DFT results

NbMnPd6 (P4/mmm) (at 10 GPa) was studied in HSE12, where its net spin moment equals 0.60 μ_B/atom. MnS<sub>2</sub> (P-3m1) ((0001) biaxial strain, ε = +1.2%) was studied in rev-vdW-DF2+SOC, where its net spin moment equals 0.95 μ_B/atom. Within r²SCAN, PdCo3 (P63/mmc) (spins parallel) is found to have a net spin moment of 1.49 μ_B/atom. Within PBEsol, La<sub>2</sub>MnPt<sub>3</sub>As<sub>4</sub> (P-4m2) (magnetic ordering: ferromagnetic) is found to have a net spin moment of 0.37 μ_B/atom. Within HSE06, CoCu (Pmma) (under 20 GPa) is found to have a net spin moment of 1.01 μ_B/atom. Ir<sub>2</sub>Ni (C2/m) was studied in PBEsol, where its net spin moment equals 0.01 μ_B/atom. MnNi<sub>2</sub>Li (Fm-3m) was studied in r²SCAN, where its net spin moment equals 1.13 μ_B/atom. Within r²SCAN, K2BiRuO6 (Fm-3m) (on the lattice of K2NbRuO6) is found to have a net spin moment of 0.29 μ_B/atom.